Calculated properties

Within r2SCAN on r2SCAN+rVV10 geometries, reacted acetic acid (split into C2H3O (on Ir and O) and OH (on Ir)) on Ir(111)-(2×2)-O (θ = 1/4, fcc sites) (coverage 0.98 per nm²) (remark: other products may be lower) is found to have a work function after adsorption of 5.08 eV.
Within r2SCAN on r2SCAN+rVV10 geometries, adsorbed atomic O on bare C54-TiSi2(001) (coverage 0.64 per nm²) (remark: the thin slab distorts; the surface is metastable, as it has a lower form) is found to have a work function after adsorption of 3.94 eV.
Reacted ZnEt2 (split into C2H5Zn (on Ni and Si) and C2H5 (on Si)) on clean (010) face of orthorhombic NiSi (Pnma, shortest axis b) (coverage 0.44 per nm²) was studied in r2SCAN on r2SCAN+rVV10 geometries (remark: the thin slab distorts; the surface is metastable, as it has a lower form; other products may be lower), where its work function after adsorption equals 4.50 eV.
Reacted MoF6 (split into F5Mo (on Al and Ru) and F (on Al and Ru)) on RuAl(110) (clean surface) (coverage 1.00 per nm²) was studied in r2SCAN on r2SCAN+rVV10 geometries (remark: other products may be lower), where its work function after adsorption equals 5.25 eV.
Adsorbed atomic O on Ru(0001) surface with a 1/4 ML p(2×2) oxygen adlayer in hcp hollow sites (coverage 0.99 per nm²) was studied in r2SCAN on r2SCAN+rVV10 geometries (remark: a bond of the surface opens), where its work function after adsorption equals 5.41 eV.
Within r2SCAN on r2SCAN+rVV10 geometries, the adsorbed product of the step EtSH → SEt* + H* (EtSH dissociates at a bond to H) on bare Co(0001) (coverage 1.19 per nm²) (remark: the product may have lower forms) is found to have a work function after adsorption of 3.28 eV.
Intact adsorbed SiMe3(NMe2) on clean (110) surface of tungsten (coverage 0.88 per nm²) was studied in r2SCAN on r2SCAN+rVV10 geometries, where its work function after adsorption equals 3.44 eV.
Intact adsorbed MeOH on TiN(100) (clean surface) (coverage 0.86 per nm²) was studied in r2SCAN on r2SCAN+rVV10 geometries, where its work function after adsorption equals 2.29 eV.
Intact adsorbed AlCl3 on clean (111) surface of aluminum (coverage 0.91 per nm²) was studied in r2SCAN on r2SCAN+rVV10 geometries, where its work function after adsorption equals 4.86 eV.
The adsorbed product of the step OH* → O* + H* (earlier: OH is adsorbed alone) on bare Mo(110) (coverage 0.89 per nm²) was studied in r2SCAN on r2SCAN+rVV10 geometries (remark: the product may have lower forms), where its work function after adsorption equals 4.64 eV.
Within r2SCAN on r2SCAN+rVV10 geometries, reacted SiH3Cl (split into ClH2Si (on Cu) and H (on Cu)) on bare Cu(111) (coverage 1.14 per nm²) (remark: other products may be lower) is found to have a work function after adsorption of 4.84 eV.
Within r2SCAN on r2SCAN+rVV10 geometries, reacted ZnMe2 (split into CH3Zn (on Al and Ni) and CH3 (on Al and Ni)) on NiAl(110) (clean surface) (coverage 1.08 per nm²) (remark: other products may be lower) is found to have a work function after adsorption of 4.58 eV.
Within r2SCAN on r2SCAN+rVV10 geometries, intact adsorbed acetylacetone (enol) on bare CoSi2(111), ending in a Si-Co-Si trilayer (coverage 0.91 per nm²) is found to have a work function after adsorption of 4.22 eV.
Intact adsorbed HCOOH on clean (111) surface of rhodium (coverage 1.01 per nm²) was studied in r2SCAN on r2SCAN+rVV10 geometries (remark: at best metastable, as a reacted form is lower), where its work function after adsorption equals 4.50 eV.
The adsorbed product of the step N-H* + HfCl4 → N-HfCl3* + HCl on θ-TaN(0001), with a full layer of NH in the places of the next N (coverage 1.12 per nm²) was studied in r2SCAN on r2SCAN+rVV10 geometries (remark: an idealized termination; the product may have lower forms), where its work function after adsorption equals 5.82 eV.